Q: What does HISS give for an extra H atom at the dangling bond of a Si atom bound to three C atoms in the vicinity of the SiO<sub>2</sub>/4H-SiC(1-100) interface (0.4 Å on the 4H-SiC side of interface 2) (remark: one site in one model; a lower structure may be missing; the defect moves or rebonds away from this site; the same calculation in HSE06 missed its lab check)?
A: The detachment energy of hydrogen as a free atom, with the charge state staying at +1 is 1.65 eV and the hydrogen binding energy referenced to the isolated atom (ε<sub>F</sub> = E<sub>VBM</sub> of 4H-SiC, positive if favorable) is 1.65 eV.

Q: What does HISS give for an O vacancy with added H near the interface of amorphous HfO2 on amorphous SiO2 (0.3 Å into the amorphous HfO2 from interface 1) (remark: one site in one model; a lower structure may be missing; not checked against measurements)?
A: The binding energy with respect to atomic H (positive = exothermic binding) at E<sub>F</sub> = E<sub>V</sub> + E<sub>g</sub>/2 of amorphous HfO<sub>2</sub> is 2.78 eV.

Task: estimate the HSE06 result for indium-vacancy–hydrogen complex near the interface of an amorphous Al<sub>2</sub>O<sub>3</sub> film on amorphous In<sub>3</sub>GaZn<sub>2</sub>O<sub>8</sub> (z = 2.3 Å into amorphous In<sub>3</sub>GaZn<sub>2</sub>O<sub>8</sub>, with z = 0 at interface 1) (remark: one site in one model; the defect moves or rebonds away from this site; the passivant doesn't stay bonded at the defect; not checked against measurements).
Answer: detachment energy of hydrogen as a free atom, with the charge state staying at +1 4.72 eV and binding energy with respect to atomic H (positive = exothermic binding) at E<sub>F</sub> = E<sub>V</sub> + E<sub>g</sub>/2 of amorphous In<sub>3</sub>GaZn<sub>2</sub>O<sub>8</sub> 4.72 eV

Task: estimate the HISS result for an O vacancy with added H near the interface of amorphous SiO2 on amorphous InGaZnO4 (0.7 Å into the amorphous InGaZnO4 from interface 2) (remark: one site in one model; not checked against measurements).
Answer: detachment energy of hydrogen as a free atom, with the charge state staying at +1 3.16 eV

Task: estimate the HISS result for a dangling bond on a Ge atom back-bonded to three Ge atoms, with H added, near the interface between SiO<sub>2</sub> and Ge(001) (0.7 Å on the germanium side of interface no. 1) (remark: one site in one model; a lower structure may be missing; not checked against measurements).
Answer: detachment energy of hydrogen as a free atom, with the charge state staying at 0 3.19 eV, dissociation energy to release a free H atom with the Fermi level at the VBM of Ge (positive if bound) 3.19 eV, binding energy E<sub>b</sub> with respect to a free H atom (E<sub>F</sub> at Ge mid-gap, E<sub>b</sub> > 0 if bound) 2.96 eV and binding energy relative to an isolated H atom with the Fermi level at the Ge conduction band minimum (positive = bound) 2.49 eV

Q: What does HISS give for a Ga vacancy with added H near the interface of amorphous HfO2 on amorphous InGa3Zn2O8 (3.0 Å into the amorphous InGa3Zn2O8 from interface 1) (remark: one site in one model; the defect moves or rebonds away from this site; includes a wider rearrangement of the stack; the passivant doesn't stay bonded at the defect; its depth differs with its charge; not checked against measurements)?
A: The detachment energy of hydrogen as a free atom, with the charge state staying at +1 is 5.04 eV.

Q: What does HSE06 give for oxygen-vacancy–hydrogen complex near the interface of an amorphous Al<sub>2</sub>O<sub>3</sub> film on amorphous InGaZnO<sub>4</sub> (z = 2.0 Å into amorphous Al<sub>2</sub>O<sub>3</sub>, with z = 0 at interface 2) (remark: one site in one model; a lower structure may be missing; the passivant doesn't stay bonded at the defect; a nearby site is lower; a lower state of another sort isn't counted; includes a wider rearrangement of the stack; not checked against measurements)?
A: The binding energy of H relative to a free H atom (positive if bound), Fermi level at the VBM of amorphous InGaZnO<sub>4</sub> is 5.36 eV, the binding energy with respect to atomic H (positive = exothermic binding) at E<sub>F</sub> = E<sub>V</sub> + E<sub>g</sub>/2 of amorphous InGaZnO<sub>4</sub> is 4.05 eV and the detachment energy of hydrogen as a free atom when the Fermi level lies at the conduction band edge of amorphous InGaZnO<sub>4</sub> is 2.74 eV.

Task: estimate the HISS result for substitutional hafnium (Hf_In) with additional hydrogen near the a-HfO<sub>2</sub>/a-In<sub>2</sub>O<sub>3</sub> heterointerface (z = 3.0 Å into amorphous In<sub>2</sub>O<sub>3</sub>, with z = 0 at interface 1) (remark: one site in one model; includes a wider rearrangement of the stack; not checked against measurements).
Answer: detachment energy of hydrogen as a free atom, with the charge state staying at +3 3.60 eV, binding energy of H relative to a free H atom (positive if bound), Fermi level at the VBM of amorphous In<sub>2</sub>O<sub>3</sub> 6.47 eV and binding energy with respect to atomic H (positive = exothermic binding) at E<sub>F</sub> = E<sub>V</sub> + E<sub>g</sub>/2 of amorphous In<sub>2</sub>O<sub>3</sub> 4.99 eV

Q: What does r2SCAN give for a Si dangling bond (backed by three Si, a model of the Pb1 centre) with added H near the interface of SiO2 on Si(001) (model 3) (1.1 Å into the Si from interface 1) (remark: one site in one model; a lower structure may be missing; the same calculation in HSE06 missed its lab check)?
A: The detachment energy of hydrogen as a free atom, with the charge state staying at 0 is 3.32 eV, the dissociation energy to release a free H atom with the Fermi level at the VBM of Si (positive if bound) is 3.32 eV, the binding energy E<sub>b</sub> with respect to a free H atom (E<sub>F</sub> at Si mid-gap, E<sub>b</sub> > 0 if bound) is 3.32 eV and the binding energy relative to an isolated H atom with the Fermi level at the Si conduction band minimum (positive = bound) is 3.32 eV.

Q: What does HSE06 give for substitutional hafnium (Hf_In) with additional hydrogen near the a-HfO<sub>2</sub>/a-In<sub>3</sub>GaZn<sub>2</sub>O<sub>8</sub> heterointerface (z = 3.1 Å into amorphous In<sub>3</sub>GaZn<sub>2</sub>O<sub>8</sub>, with z = 0 at interface 1) (remark: one site in one model; not checked against measurements)?
A: The binding energy of H relative to a free H atom (positive if bound), Fermi level at the VBM of amorphous In<sub>3</sub>GaZn<sub>2</sub>O<sub>8</sub> is 4.73 eV, the binding energy with respect to atomic H (positive = exothermic binding) at E<sub>F</sub> = E<sub>V</sub> + E<sub>g</sub>/2 of amorphous In<sub>3</sub>GaZn<sub>2</sub>O<sub>8</sub> is 3.59 eV and the detachment energy of hydrogen as a free atom when the Fermi level lies at the conduction band edge of amorphous In<sub>3</sub>GaZn<sub>2</sub>O<sub>8</sub> is 2.46 eV.

Task: estimate the HISS result for an In dangling bond (backed by two As and one O) with added H near the interface of HfO2 on In-terminated InAs(001) (distance into InAs from interface 1: 0.2 Å (upper cation-terminated (001) face of InAs, HfO<sub>2</sub> overlayer)) (remark: one site in one model; a lower structure may be missing; not checked against measurements).
Answer: detachment energy of hydrogen as a free atom, with the charge state staying at 0 2.70 eV, binding energy relative to an isolated H atom (positive if bound) with the Fermi level at the valence band maximum of InAs 1.50 eV, E<sub>b</sub> vs. free H atom (E<sub>F</sub> = E<sub>v</sub> + E<sub>g</sub>/2 in InAs, > 0 if bound) 1.78 eV and hydrogen binding energy referenced to the isolated atom in the n-type limit (Fermi energy at the CBM of InAs, positive if favorable) 2.05 eV

Q: What does HSE06 give for a near-interfacial As DB site (backed by one In and two Ga) with hydrogen added to it in the Al<sub>2</sub>O<sub>3</sub>/In<sub>0.5</sub>Ga<sub>0.5</sub>As(110) heterostructure (distance into In<sub>0.5</sub>Ga<sub>0.5</sub>As from interface 1: 0.6 Å (upper (110) face of In<sub>0.5</sub>Ga<sub>0.5</sub>As, Al<sub>2</sub>O<sub>3</sub> overlayer)) (remark: one site in one model; the defect moves or rebonds away from this site; a lower structure may be missing; not checked against measurements)?
A: The detachment energy of hydrogen as a free atom, with the charge state staying at 0 is 2.14 eV, the binding energy relative to an isolated H atom (positive if bound) with the Fermi level at the valence band maximum of In<sub>0.5</sub>Ga<sub>0.5</sub>As is 2.14 eV, the E<sub>b</sub> vs. free H atom (E<sub>F</sub> = E<sub>v</sub> + E<sub>g</sub>/2 in In<sub>0.5</sub>Ga<sub>0.5</sub>As, > 0 if bound) is 1.88 eV and the hydrogen binding energy referenced to the isolated atom in the n-type limit (Fermi energy at the CBM of In<sub>0.5</sub>Ga<sub>0.5</sub>As, positive if favorable) is 1.62 eV.